Computed values

BrHgO3P [P21] by r²SCAN+rVV10 => atomic volume 17.9 Å³/atom